First-principles data

The reaction O-[C3H9Si]* + AlCl3 → O-AlCl2* + [C3H9Si]Cl at a full inhibitor layer of (dimethylamino)trimethylsilane (bound by SiMe3(NMe2) + H* → SiC3H9* + C2H7N; 2.8 per nm²) on amorphous SiO2 with 4.1 OH/nm² (1.45 nm² supercell, gas pressure 10 Pa) was studied in transition-state theory on ωB97M-V//r2SCAN+rVV10 (remark: not checked against measurements; one patch of a glass that a learned potential made; the slab has a lower form; with estimated vibrations), where its log10 of the net rate per site in s⁻¹ at 150 °C, ignoring competing reactions equals -3.3, its log10 of the net rate per site in s⁻¹ at 250 °C, ignoring competing reactions equals -2.8 and its log10 of the net rate per site in s⁻¹ at 350 °C, ignoring competing reactions equals -2.5.
Within RPBE-D3//r2SCAN+rVV10, adsorbed SiH4 on bare amorphous Al2O3 (coverage 0.90 per nm², reacted: split into SiH3 (on O) and H (on Al), 1 Si-H bond opened) (remark: not checked against measurements; one small patch, and a learned potential made the glass; other products may be lower) is found to have a reaction energy for chemisorption from the gas, with reaction at the surface (negative = exothermic) of -1.22 eV.
Within TASK on r2SCAN geometries, 4H-SiC (P63mc) with Te on 1.56% of the Si sites (7.6×10²⁰ cm⁻³) (periodic array of neutral dopants, site beside 4 C (hexagonal), at the undoped r2SCAN lattice, site symmetry 3m, no spin-orbit coupling) (remark: not checked against measurements; another form is close in energy, and other methods may prefer it) is found to have a computed mean energy of the Te p level in the gap (above the valence band edge) of 2.00 eV, a computed bottom of the Te p level in the gap (above the valence band edge) of 1.73 eV, a computed top of the Te p level in the gap (above the valence band edge) of 2.09 eV, an occupied fraction of the Te p-like level inside the energy gap of 100 % and a share on Te of the Te p level in the gap of 33 %.
an O vacancy near the interface in Hf0.5Zr0.5O2/SiO2/Si(001) (0.8 Å into the amorphous SiO2 from interface 3, the second interface of SiO2 with Hf0.5Zr0.5O2, at a site bonded to 1 Hf + 1 Si + 1 Zr) was studied in HSE (remark: one site in one model), where its spin-only total magnetic moment of the supercell, charge state +1 equals 1 μ_B, its shortest Hf-Zr distance across the vacancy in charge state +1 equals 3.20 Å and its largest local magnetic moment by Hirshfeld analysis, on Hf, charge state +1 equals 0.42 μ_B.